First-principles data

1. Zn3CaBa2O3S3 in No. 146: GGA-PBEsol effective mass of electrons 0.24 m_0
2. AlGaIn2Sb2P2 in No. 1: HSE (remark: doubtful: it includes the strain energy of another functional's geometry) In2GaAlP4–In2GaAlSb4 mixing energy (I-4 endmembers as reference) 31.23 meV atom⁻¹
3. Au2TeS in No. 36: GGA-PBEsol heat of formation 0.07 eV/atom
4. GaY3Se2 in No. 71, +2% biaxial strain in the (001) plane, other dimensions held: PET-OMAD-S (machine-learned potential) min. optical phonon freq. at Γ (imag. as negative) 87.51 cm^-1
5. Cs3TaSeTe3 in R3m: N12 direction-averaged optical dielectric constant 4.213, long-wavelength refractive index n∞ averaged over polarisation directions 2.053
6. InPd5 in No. 123: GGA-PBEsol theoretical band gap Eg 0.00 eV
7. AlNiPtHf in No. 216: MS-PBEl heat of formation -0.89 eV/atom
8. AgAuAl2O4 in P-6m2, at 2.5 GPa: r²SCAN atomic volume 10.9 Å^3/atom
9. Sn4Ag4Ca3Ba in No. 5: MACE-MPA-0 (machine-learned potential) heat of formation -0.52 eV/atom
10. In2CdSr3 in No. 123: PET-OMat-S (machine-learned potential) G_VRH 14.22 GPa, Hill-averaged Young's modulus 36.30 GPa, C11 35.68 GPa, C12 21.51 GPa, C13 23.44 GPa, C33 35.33 GPa
11. Zn4Mg2SeS4Te in No. 143: GGA-PBEsol direction-averaged optical dielectric constant 5.984, long-wavelength refractive index n∞ averaged over polarisation directions 2.446, birefringence Δn (ne − no) -0.026
12. CuC2N2Se2 in P-1: LDA+U net magnetic moment μ 0.14 μB/atom
13. Ag2La2Sr2Se3S3 in No. 8: GGA-PBEsol heat of formation -1.58 eV/atom
14. ilmenite-type TiNiO3, +4.5% uniaxial strain along [1-100]: GGA-PBEsol (remark: not the ground state) highest spin magnetic moment among all atomic sites 1.508 Bohr magnetons, ΔE vs. the undeformed cell 13.25 meV atom⁻¹, uniaxial stress σ (positive in tension) 9.710 GPa [experimental value: unstrained TiNiO3 (trigonal, R-3): ordered moment 2.2 μB (for Ni, 4.2 K)]
15. Al3BAs3Sb in P3m1: MACE-MPA-0 (machine-learned potential) C44 26.06 GPa, Poisson's ratio (Hill) 0.323, theoretical Vickers hardness (Hv, empirical model) 4.433 GPa, longitudinal acoustic velocity (polycrystalline average) 5.273 km/s, isotropic aggregate VS 2.697 km/s, Debye temperature (elastic) 318.4 K
16. WZrGe2Si2 in No. 12: PET-OMAD-S (machine-learned potential) G_VRH 96.65 GPa, Hill-averaged Young's modulus 237.1 GPa, Poisson's ratio (Hill) 0.226, longitudinal acoustic velocity (polycrystalline average) 5.689 km/s, isotropic aggregate VS 3.384 km/s, Debye temperature (elastic) 446.2 K
17. CsRbMg3SiAs4 in P2, +1.5% shear strain between [010] and [100]: r²SCAN ΔE vs. the undeformed cell 0.538 meV atom⁻¹, stress in shear 0.411 GPa
18. Be3PbS3Se in P3m1: BLYP+U (remark: doubtful) direction-averaged optical dielectric constant 7.412, long-wavelength refractive index n∞ averaged over polarisation directions 2.722
19. Fe2CrCSn in No. 123, +1.5% uniaxial strain along [001]: GGA-PBEsol (remark: without LO-TO splitting) maximum zone-center phonon frequency (no LO-TO splitting) 619 cm^-1
20. Rh7Ga in Fm-3m, +2.4% uniaxial strain along [001]: r²SCAN crystallographic density Dx 11.86 g/cc, average nearest-neighbor distance 2.666 Å, minimum first-shell distance around Rh 2.666 Å, maximum first-shell bond length around rhodium 2.709 Å, average Poisson strain -0.764 %
21. PbHgS2 in No. 115: GGA-PBEsol effective mass of electrons 0.26 m_0
22. CrTa4 in No. 87: PBEsol+DMFT largest persistent d-electron local moment in the paramagnet 0.200 Bohr magnetons, maximum instantaneous local moment of a d shell 1.868 Bohr magnetons, quasiparticle mass enhancement factor m*/mb 1.054
23. IrSF in No. 156, at 4 GPa: PBEsol+D3(BJ)-ATM+SOC (remark: without LO-TO splitting) maximum zone-center phonon frequency (no LO-TO splitting) 476 cm^-1
24. AuPt4 in No. 87: MACE-MPA-0 (machine-learned potential) (remark: without LO-TO splitting) maximum zone-center phonon frequency (no LO-TO splitting) 147 cm^-1
25. TiZrNa2RbCsO6 in No. 38: r²SCAN heat of formation -2.68 eV/atom
26. Sc4PS4 in No. 87: GGA-PBEsol C33 207.3 GPa, C44 42.40 GPa, Poisson's ratio (Hill) 0.225, longitudinal acoustic velocity (polycrystalline average) 6.866 km/s, isotropic aggregate VS 4.091 km/s, Debye temperature (elastic) 504.8 K
27. VBaF6 in No. 166: HSE min. optical phonon freq. at Γ (imag. as negative) -627.5 cm^-1
28. Al4CuNbTi2 in No. 47: SevenNet-0 (machine-learned potential) heat of formation -0.40 eV/atom
29. AuAgRbKCs2P2 in No. 1: AM05 atomic volume 32.1 Å^3/atom
30. CsGeSeS2 in P1: r²SCAN atomic volume 33.0 Å^3/atom
31. LuCuO2 in P63/mmc: DFT-LDA atomic volume 13.9 Å^3/atom
32. SnCdMg2S4 in No. 160: SG4 atomic volume 19.5 Å^3/atom